Computed values

Formula, Space group, Case, Functional, Remark, Result
dried a-SiO₂ substrate with strained Si exposed at the surface and free OH at 1.4 groups/nm², -, "reaction [C2H6N]* + MoCl5 → Cl* + [C2H6N]MoCl4 at a full inhibitor layer of (dimethylamino)trimethylsilane (bound by SiMe3(NMe2) → SiC3H9* + C2H6N*; 0.7 per nm²), 1.45 nm² periodic slab, gas held at 10 Pa", transition-state theory on rev-vdW-DF2//r2SCAN+rVV10, not checked against measurements; one patch of a glass that a learned potential made; the slab has a lower form; with estimated vibrations, "Arrhenius Ea of the reaction from the adsorbed state at 400 °C 1.55 eV; log k (base 10, k in s⁻¹) for the surface reaction from the adsorbed state at 400 °C 0.0; log10 kr (reverse reaction, kr in s⁻¹) at 400 °C 1.7; lg of the reactive collision probability at the surface at 400 °C -11.4"
bare Si(001) slab with 2×1 surface periodicity, -, "reaction GeH3SiH3(g) → GeH2SiH3* + H* (dissociative adsorption) at the two atoms of one dimer (bare Si and bare Si), 2.36 nm² supercell", r2SCAN+rVV10, so low a frequency is only rough, lower bound on the imaginary barrier frequency ω‡ 151 1/cm
single Sn atom on freestanding 1T-HfSe₂ monolayer with one Se vacancy in the top Se layer, -, -, rev-vdW-DF2 on r2SCAN+rVV10 geometries, the same calculation in r2SCAN+rVV10 missed its lab check, "E_ads at the most favorable site, referenced to the isolated atom, positive for binding 2.98 eV; ΔETS for atom permeation, referenced to the gas-phase atom 0.00 eV; energy of the lowest-energy site referenced to the adatom on the pristine sheet -0.74 eV; saddle-point energy for permeation through the sheet, relative to an adatom on the pristine sheet 2.24 eV"
gaseous Ta(vinyl)F4, -, name: tetrafluoro(vinyl)tantalum, binary-encounter-Bethe (BEB) theory on Hartree-Fock orbitals with an ωB97M-V threshold, not checked against measurements; Hartree-Fock's electronic state may differ from DFT's, peak electron-impact total ionization cross section (TICS) 11.1 Å²; energy of the electron-impact ionisation cross-section maximum 104 eV
free-standing (010) slab of polar orthorhombic (Pca21) HfO₂ with 6 cation layers, -, "polar c axis, -3% in-plane biaxial strain, unpassivated", r2SCAN+rVV10, this method missed its lab check, "cation interlayer relaxation Δd_1,2 vs. bulk (counted from the surface inward, top and bottom averaged) 10.3 %; cation interlayer relaxation Δd_2,3 vs. bulk (counted from the surface inward, top and bottom averaged) -0.2 %; cation interlayer relaxation Δd_3,4 vs. bulk (counted from the surface inward, top and bottom averaged) 0.2 %"
B substituting for one Cu atom at a depth of 2.5 Å in Cu(110), -, -, rev-vdW-DF2, this method missed its lab check on pure metals, "E_subst for B replacing Cu, with μ(B) = E(BH₃, gas) − (3/2)E(H₂, gas) and μ(Cu) = E(solid Cu) per atom 0.62 eV"
dissociation of adsorbed SiCl₃N(CH₃)₂ into adsorbed N(CH₃)₂ and adsorbed SiCl₃ on the Ru/Si-terminated (110) surface of CsCl-type RuSi, -, -, RPBE//rev-vdW-DF2, "only an estimate, as no saddle converged; the reactant is unbound in this method, so this means little", activation barrier relative to the adsorbed reactant 1.66 eV
cubic Hg₃Zr, Pm3̄m, DFT-r2SCAN optimised crystal structure, HSE06, the lattice has imaginary phonons at 295 K in one or more functionals, average Fermi velocity 5.93 ×10⁵ m/s